Within DFT-r2SCAN, a Ga atom (bonded to 4 O; 3.42 Å from the defect) at an O vacancy holding one H (charge +1; as H on metal; the missing O was bonded to 3 In and 1 Zn; nearest metals In at 1.8 Å, Zn at 2.0 Å, In at 2.2 Å, Ga at 3.5 Å and Zn at 3.7 Å) in amorphous In-Ga-Zn oxide (In:Ga:Zn = 2:1:2) (remark: not checked against measurements; a learned potential made the glass; includes a lasting rearrangement of the glass; without the cell's charged background, about 0.2 eV higher per unit of positive charge; with the core hole its sign may differ) is found to have an initial-state Ga 1s binding energy relative to the average for gallium in the defect-free film of 0.07 eV and a change in the atom's initial-state Ga 1s binding energy on introducing the defect of -0.01 eV.
Within DFT-r2SCAN, a Ga atom (bonded to 4 O; 3.94 Å from the defect) at an O vacancy with one H 2.9 Å away (charge -1; as H on metal; the missing O was bonded to 2 In and 2 Ga; the metals nearest to the vacant site are Zn at 0.9 Å, In at 2.2 Å, In at 2.4 Å, Ga at 2.6 Å and Zn at 3.4 Å) in amorphous 2:3:1 indium-gallium-zinc oxide (remark: not checked against measurements; a learned potential made the glass; metals trap two of the electrons, and in HSE06 such forms are almost never as stable as charge +1; without the cell's charged background, about 0.2 eV higher per unit of positive charge; with the core hole its sign may differ) is found to have an initial-state Ga 1s binding energy relative to the average for gallium in the defect-free film of 0.39 eV and a change in the atom's initial-state Ga 1s binding energy on introducing the defect of 0.34 eV.
Within DFT-r2SCAN, a Ga atom (neighbours O at 1.86, 1.89, 2.02 and 2.21 Å; H at 1.59 Å; nearest metal Ga at 2.84 Å; 1.59 Å from the defect) at an O vacancy holding two H (charge 0; as two H on metals; the missing O was bonded to 2 Ga and 1 Zn; nearest metals Ga at 1.8 Å, Ga at 2.1 Å, Zn at 2.1 Å, Ga at 3.5 Å and Zn at 3.7 Å) in a-Ga-Zn-O (cation ratio Ga:Zn = 1:1) (remark: not checked against measurements; a learned potential made the glass; with the core hole its sign may differ) is found to have an initial-state Ga 1s binding energy relative to the average for gallium in the defect-free film of 0.50 eV and a change in the atom's initial-state Ga 1s binding energy on introducing the defect of 0.29 eV.
A Ga atom (bonded to 4 O; 2.80 Å from the defect) at interstitial H (charge -1; as H on metal; nearest metals In at 1.9 Å, In at 2.1 Å, Ga at 2.8 Å, In at 3.0 Å and Ga at 3.0 Å) in amorphous 1:4:1 indium-gallium-zinc oxide was studied in DFT-r2SCAN (remark: not checked against measurements; a learned potential made the glass; usually not the lowest form at this charge; without the cell's charged background, about 0.2 eV higher per unit of positive charge; with the core hole its sign may differ), where its initial-state Ga 1s binding energy relative to the average for gallium in the defect-free film equals -0.13 eV and its change in the atom's initial-state Ga 1s binding energy on introducing the defect equals -0.11 eV.
Within DFT-r2SCAN, a Ga atom (bonded to 4 O; 3.05 Å from the defect) at interstitial H (charge -1; as a hydroxyl; nearest metals Zn at 2.5 Å, Ga at 2.5 Å, Zn at 2.6 Å, Ga at 2.8 Å and Ga at 3.0 Å) in amorphous Ga-Zn oxide (Ga:Zn = 5:1) (remark: not checked against measurements; a learned potential made the glass; metals trap two of the electrons; without the cell's charged background, about 0.2 eV higher per unit of positive charge; with the core hole its sign may differ) is found to have an initial-state Ga 1s binding energy relative to the average for gallium in the defect-free film of -0.21 eV and a change in the atom's initial-state Ga 1s binding energy on introducing the defect of 0.06 eV.
A Ga atom (bonded to 5 O; 1.99 Å from the defect) at an O vacancy with one H 3.4 Å away (charge +1; as H on metal; the missing O was bonded to 1 In and 3 Ga; the metals nearest to the vacant site are Ga at 1.8 Å, Ga at 2.0 Å, Ga at 2.2 Å, In at 2.7 Å and Ga at 3.3 Å) in amorphous In-Ga oxide (In:Ga = 1:2) was studied in DFT-r2SCAN (remark: not checked against measurements; a learned potential made the glass; without the cell's charged background, about 0.2 eV higher per unit of positive charge; with the core hole its sign may differ), where its initial-state Ga 1s binding energy relative to the average for gallium in the defect-free film equals -0.13 eV and its change in the atom's initial-state Ga 1s binding energy on introducing the defect equals 0.47 eV.
A Ga atom (bonded to 4 O; 3.08 Å from the defect) at an O vacancy (charge 0; the missing O was bonded to 2 Ga and 1 Zn; nearest metals Zn at 1.5 Å, Ga at 1.6 Å, Ga at 1.8 Å, Ga at 3.1 Å and Ga at 3.3 Å) in a-Ga-Zn-O (cation ratio Ga:Zn = 2:1) was studied in DFT-r2SCAN (remark: not checked against measurements; a learned potential made the glass; with the core hole its sign may differ), where its initial-state Ga 1s binding energy relative to the average for gallium in the defect-free film equals 0.09 eV and its change in the atom's initial-state Ga 1s binding energy on introducing the defect equals -0.06 eV.
A Ga atom (bonded to 4 O; 3.35 Å from the defect) at an O vacancy (charge 0; the missing O was bonded to 2 In and 1 Ga; nearest metals In at 1.7 Å, In at 1.9 Å, Ga at 2.6 Å, Ga at 3.1 Å and Ga at 3.4 Å) in amorphous 3:2:1 indium-gallium-zinc oxide was studied in DFT-r2SCAN (remark: not checked against measurements; a learned potential made the glass; with the core hole its sign may differ), where its initial-state Ga 1s binding energy relative to the average for gallium in the defect-free film equals -0.12 eV and its change in the atom's initial-state Ga 1s binding energy on introducing the defect equals -0.03 eV.
A Ga atom (bonded to 4 O; 1.57 Å from the defect) at an O vacancy with one H 2.9 Å away (charge -1; as H on metal; the missing O was bonded to 3 Ga; the metals nearest to the vacant site are Ga at 1.3 Å, Ga at 1.6 Å, Ga at 2.6 Å, Ga at 3.5 Å and Ga at 3.5 Å) in amorphous Ga2O3 was studied in DFT-r2SCAN (remark: not checked against measurements; a learned potential made the glass; metals trap two of the electrons; without the cell's charged background, about 0.2 eV higher per unit of positive charge; with the core hole its sign may differ), where its initial-state Ga 1s binding energy relative to the average for gallium in the defect-free film equals -0.17 eV and its change in the atom's initial-state Ga 1s binding energy on introducing the defect equals -0.01 eV.
A Ga atom (bonded to 4 O; 3.60 Å from the defect) at an O vacancy (charge 0; the missing O was bonded to 1 In and 2 Ga; nearest metals Ga at 1.5 Å, Ga at 1.7 Å, In at 2.2 Å, Ga at 3.5 Å and Ga at 3.6 Å) in a-In-Ga-O (cation ratio In:Ga = 1:5) was studied in DFT-r2SCAN (remark: not checked against measurements; a learned potential made the glass; with the core hole its sign may differ), where its initial-state Ga 1s binding energy relative to the average for gallium in the defect-free film equals -0.24 eV and its change in the atom's initial-state Ga 1s binding energy on introducing the defect equals 0.01 eV.
A Ga atom (bonded to 5 O; 3.96 Å from the defect) at an O vacancy holding two H (charge 0; as two H on metals; the missing O was bonded to 2 In and 2 Ga; nearest metals In at 1.9 Å, Ga at 2.1 Å, In at 2.1 Å, Ga at 2.9 Å and Ga at 3.4 Å) in amorphous In-Ga oxide (In:Ga = 2:1) was studied in DFT-r2SCAN (remark: not checked against measurements; a learned potential made the glass; includes a lasting rearrangement of the glass; with the core hole its sign may differ), where its initial-state Ga 1s binding energy relative to the average for gallium in the defect-free film equals -0.12 eV and its change in the atom's initial-state Ga 1s binding energy on introducing the defect equals -0.05 eV.
A Ga atom (bonded to 5 O; 2.89 Å from the defect) at interstitial H (charge +1; as a hydroxyl; nearest metals Zn at 2.2 Å, Zn at 2.4 Å, In at 2.6 Å, Zn at 2.6 Å and Ga at 2.9 Å) in amorphous 1:3:2 indium-gallium-zinc oxide was studied in DFT-r2SCAN (remark: not checked against measurements; a learned potential made the glass; without the cell's charged background, about 0.2 eV higher per unit of positive charge; with the core hole its sign may differ), where its initial-state Ga 1s binding energy relative to the average for gallium in the defect-free film equals 0.23 eV and its change in the atom's initial-state Ga 1s binding energy on introducing the defect equals 0.17 eV.
Within DFT-r2SCAN, a Ga atom (bonded to 5 O; 3.85 Å from the defect) at interstitial H (charge -1; as H on metal; nearest metals In at 1.8 Å, In at 1.9 Å, Zn at 2.7 Å, Zn at 3.0 Å and In at 3.2 Å) in amorphous 2:1:1 indium-gallium-zinc oxide (remark: not checked against measurements; a learned potential made the glass; usually not the lowest form at this charge; without the cell's charged background, about 0.2 eV higher per unit of positive charge; with the core hole its sign may differ) is found to have an initial-state Ga 1s binding energy relative to the average for gallium in the defect-free film of -0.09 eV and a change in the atom's initial-state Ga 1s binding energy on introducing the defect of 0.16 eV.
A Ga atom (bonded to 4 O; 3.52 Å from the defect) at an O vacancy (charge +2; the missing O was bonded to 1 In and 2 Ga; nearest metals Ga at 2.1 Å, Ga at 2.3 Å, In at 3.2 Å, In at 3.4 Å and Ga at 3.5 Å) in amorphous In-Ga-Zn oxide (In:Ga:Zn = 1:2:1) was studied in DFT-r2SCAN (remark: not checked against measurements; a learned potential made the glass; the structure isn't a minimum in HSE06; includes a lasting rearrangement of the glass; without the cell's charged background, about 0.2 eV higher per unit of positive charge; with the core hole its sign may differ), where its initial-state Ga 1s binding energy relative to the average for gallium in the defect-free film equals -0.10 eV and its change in the atom's initial-state Ga 1s binding energy on introducing the defect equals 0.12 eV.
Within DFT-r2SCAN, a Ga atom (with a share of the trapped electrons; neighbours O at 1.91, 1.92 and 1.94 Å; nearest metal In at 2.69 Å; 1.72 Å from the defect) at an O vacancy holding one H (charge -1; as H on metal; the missing O was bonded to 3 In and 1 Ga; nearest metals In at 1.6 Å, Ga at 1.7 Å, In at 2.4 Å, In at 2.4 Å and Ga at 3.6 Å) in a-In-Ga-O (cation ratio In:Ga = 1:1) (remark: not checked against measurements; a learned potential made the glass; metals trap two of the electrons, and in HSE06 such forms are almost never as stable as charge +1; without the cell's charged background, about 0.2 eV higher per unit of positive charge; with the core hole its sign may differ) is found to have an initial-state Ga 1s binding energy relative to the average for gallium in the defect-free film of 0.65 eV and a change in the atom's initial-state Ga 1s binding energy on introducing the defect of 0.05 eV.
Within DFT-r2SCAN, a Ga atom (bonded to 3 O and 1 H; to 4 O without the defect; 1.74 Å from the defect) at an O vacancy holding one H (charge +1; as H on metal; the missing O was bonded to 3 Ga; nearest metals Ga at 1.8 Å, Ga at 1.9 Å, Ga at 2.5 Å, Zn at 3.4 Å and Zn at 3.6 Å) in a-Ga-Zn-O (cation ratio Ga:Zn = 1:2) (remark: not checked against measurements; a learned potential made the glass; includes a lasting rearrangement of the glass; without the cell's charged background, about 0.2 eV higher per unit of positive charge; with the core hole its sign may differ) is found to have an initial-state Ga 1s binding energy relative to the average for gallium in the defect-free film of 0.75 eV and a change in the atom's initial-state Ga 1s binding energy on introducing the defect of 0.44 eV.